First-principles data

When CoErC₂ (Amm2) is calculated with r²SCAN (remark: metallic, and in good metals electrons carry most of the heat), the electronic part of the thermal conductivity at 300 K derived from the electrical resistivity via the W–F law is 14 W/m·K, the K/μ is 1.75, the longitudinal sound velocity is 6.06 km s⁻¹, the transverse wave speed c_T is 3.45 km s⁻¹, the mean sound speed is 3.84 km s⁻¹, the Debye characteristic temperature is 505 K and the minimum lattice thermal conductivity is 1.4 W/m·K.
When ScAgFr₂Br₆ (Fm3̄m) is calculated with r2SCAN+rVV10, the bulk modulus B_0 is 30 GPa.
We ran r²SCAN on RuNiLaAs₂ (P4/nmm) and found that its bulk modulus B_0 is 138 GPa.
When Cr₂CoRbO₈ (P1̄) is calculated with r2SCAN+U, the calculated minimum direct band gap is 1.99 eV.
When Zn₈Ni₄Sc (I4/mmm) is calculated with r²SCAN, the Drude plasma frequency is 5.05 eV, the rms Fermi velocity ⟨v_F²⟩^(1/2) is 5.20 ×10⁵ m/s, the figure of merit ρ_0λ is 10.5 ×10⁻¹⁶ Ω m², the ħω_p,min is 4.05 eV, the ω_p,max is 5.48 eV and the ρλ product along the best axis is 9.19 ×10⁻¹⁶ Ω m².
When NaLiCu2F8 (I422) is calculated with r2SCAN shifted to the HSE06 gap, the ordinary-ray index of refraction at a wavelength of 589 nm is 1.65 and the c-axis refractive index at 589 nm is 1.81.
We ran r²SCAN on ZrY₅As₆ (C2/m) and found that its density of states at the Fermi energy is 0.18 per eV per atom.
When ScRbFr₂F₆ (Fm3̄m) is calculated with r²SCAN, the Bader volume averaged over Fr sites is 39.7 Å³, the Bader volume averaged over Rb sites is 23.8 Å³, the Bader volume averaged over Sc sites is 8.0 Å³ and the Bader volume averaged over F sites is 16.5 Å³.
When MnSc₂B₆ (Pbam) is calculated with r²SCAN, the distance between nearest boron atoms is 1.70 angstrom, the d_NN(Mn–B) is 2.21 angstrom and the d_NN(Sc–B) is 2.43 angstrom.
We ran r²SCAN on PdSr₂F₆ (Cmce) and found that its shear modulus G is 27.7 GPa, its Young's modulus E is 73.6 GPa, its Poisson's ratio (μ) is 0.33, its mass density is 4.70 g/cm3, its bulk modulus (K) is 71.9 GPa and its universal anisotropy index A^U is 0.15.
We ran r²SCAN on Y5In4Ga (P4/mmm) and found that its V/N is 25.7 Å3/atom.
We ran r²SCAN on BaMgAl3 (I-4m2) and found that its Im ε_inter at ħω = 0.5 eV is 28, its Im ε_inter at ħω = 0.75 eV is 31, its Im ε_inter at ħω = 1 eV is 27, its Im ε_inter at ħω = 1.25 eV is 24, its Im ε_inter at ħω = 1.5 eV is 22 and its Im ε_inter at ħω = 2 eV is 24.